First-principles data

Task: estimate the transition-state theory on rev-vdW-DF2//r2SCAN+rVV10 result for the reaction Mo(C6H6)2 → Mo(C6H6)* + C6H6 at a full inhibitor layer of acetylacetone (enol) (bound by Hacac + NH2* → C5H7O2* + NH3; 3.4 per nm²), less one molecule per cell, on a-Si3N4 surface bearing 4.3 NH2 groups and 4.3 NH groups per nm² (1.16 nm² surface unit cell, gas-phase pressure of 10 Pa) (remark: not checked against measurements; a structure isn't fully relaxed; an unconfirmed saddle; an upper limit; assumes that the by-product leaves freely; its edge-sharing tetrahedra may be unusually reactive; one patch of a glass that a learned potential made; the final products' energy is unknown; the slab has a lower form; with estimated vibrations).
Answer: log10 of the net rate per site in s⁻¹, ignoring competing reactions (150 °C) -22.0, log10 of the net rate per site in s⁻¹, ignoring competing reactions (250 °C) -17.8 and log10 of the net rate per site in s⁻¹, ignoring competing reactions (350 °C) -15.0

Task: estimate the transition-state theory on r2SCAN+rVV10 result for the reaction [C4H4N]* + MoO2Cl2 → Cl* + [C4H4N]MoO2Cl at a full inhibitor layer of pyrrole (bound by pyrrole + OH* → C4H4N* + H2O; 2.7 per nm²), less one molecule per cell, on amorphous Al2O3 with 7.2 OH per nm² (1.11 nm² cell, gas at 10 Pa) (remark: not checked against measurements; from a constrained structure, not a true saddle; one patch of a glass that a learned potential made; the slab has a lower form; with estimated vibrations).
Answer: log10 of the net rate per site in s⁻¹, ignoring competing reactions (250 °C) -1.6, log10 of the net rate per site in s⁻¹, ignoring competing reactions (400 °C) -1.3 and log10 of the net rate per site in s⁻¹, ignoring competing reactions (550 °C) -1.0

Task: estimate the transition-state theory on optB88-vdW//r2SCAN+rVV10 result for the reaction Hf(NEtMe)4 → C12H31HfN4* + H* (by C-H scission; Hf(NEtMe)4 = tetrakis(ethylmethylamido)hafnium) at a full inhibitor layer of (dimethylamino)trimethylsilane (bound by SiMe3(NMe2) → SiC5H14N* + ½ H2; 1.9 per nm²), less one molecule per cell, on clean Ru(0001) surface (1.57 nm² surface unit cell, gas-phase pressure of 10 Pa) (remark: not checked against measurements; an unconfirmed saddle; assumes that the H is carried off; the inhibitors move aside, over an unknown barrier; with estimated vibrations).
Answer: log10 of the net rate per site in s⁻¹, ignoring competing reactions (150 °C) 4.1, log10 of the net rate per site in s⁻¹, ignoring competing reactions (250 °C) 4.1 and log10 of the net rate per site in s⁻¹, ignoring competing reactions (350 °C) 4.0

Task: estimate the transition-state theory on HSE06-D3(BJ)//r2SCAN+rVV10 result for the reaction Mo(CO)6 → Mo(CO)5* + CO at a full inhibitor layer of (dimethylamino)trimethylsilane (bound by SiMe3(NMe2) + H* → SiC3H9* + C2H7N; 2.8 per nm²) on amorphous SiO2 with 4.1 OH per 100 Å² of surface (1.45 nm² surface unit cell, gas-phase pressure of 10 Pa) (remark: not checked against measurements; one patch of a glass that a learned potential made; the slab has a lower form; with estimated vibrations).
Answer: log10 of the net rate per site in s⁻¹, ignoring competing reactions (150 °C) -20.2, log10 of the net rate per site in s⁻¹, ignoring competing reactions (250 °C) -16.4 and log10 of the net rate per site in s⁻¹, ignoring competing reactions (350 °C) -13.9

Q: What does transition-state theory on optB88-vdW//r2SCAN+rVV10 give for the reaction [C5H14NSi]* + Ta(NtBu)(NMe2)3 → NMe2* + [C5H14NSi]Ta(NtBu)(NMe2)2* (Ta(NtBu)(NMe2)3 = (tert-butylimido)tris(dimethylamido)tantalum) at a full inhibitor layer of (dimethylamino)trimethylsilane (bound by SiMe3(NMe2) → SiC5H14N* + ½ H2; 2.0 per nm²) on clean W(110) surface (1.48 nm² surface unit cell, gas-phase pressure of 10 Pa) (remark: not checked against measurements; from a constrained structure, not a true saddle; the final products' energy is unknown; with estimated vibrations)?
A: The log10 of the net rate per site in s⁻¹, ignoring competing reactions (150 °C) is -28.4, the log10 of the net rate per site in s⁻¹, ignoring competing reactions (250 °C) is -24.3 and the log10 of the net rate per site in s⁻¹, ignoring competing reactions (350 °C) is -21.5.

Task: estimate the transition-state theory on rev-vdW-DF2//r2SCAN+rVV10 result for the reaction RuCp2 → C10H9Ru* + H* (by C-H scission; RuCp2 = bis(cyclopentadienyl)ruthenium) at a full inhibitor layer of acetylacetone (enol) (bound by Hacac → C5H7O2* + ½ H2; 2.7 per nm²), less one molecule per cell, on bare Cu(111) (1.48 nm² cell, gas at 10 Pa) (remark: not checked against measurements; assumes that the H is carried off; the inhibitors move aside, over an unknown barrier; with estimated vibrations).
Answer: log10 of the net rate per site in s⁻¹, ignoring competing reactions (150 °C) -6.4, log10 of the net rate per site in s⁻¹, ignoring competing reactions (250 °C) -5.1 and log10 of the net rate per site in s⁻¹, ignoring competing reactions (350 °C) -4.2

Q: What does transition-state theory on HSE06-D3(BJ)//r2SCAN+rVV10 give for the reaction C6H15OSi* + H* → C6H16OSi at a full inhibitor layer of butyl(dimethylamino)dimethylsilane (bound by SiMe2(nBu)(NMe2) + H* → SiC6H15* + C2H7N; 2.5 per nm²) on amorphous HfO2 with 6.7 OH per 100 Å² of surface (1.19 nm² supercell) (remark: r2SCAN+rVV10 missed its lab check on layers' densities and losses; crowded by its periodic images; one patch of a glass that a learned potential made; other bonds change too; the loss may only thin the layer)?
A: The log10 of the net rate per site in s⁻¹, ignoring competing reactions (150 °C) is -0.5, the log10 of the net rate per site in s⁻¹, ignoring competing reactions (250 °C) is 3.6, the log10 of the net rate per site in s⁻¹, ignoring competing reactions (350 °C) is 6.3 and the log10 of the net rate per site in s⁻¹, ignoring competing reactions (450 °C) is 8.3.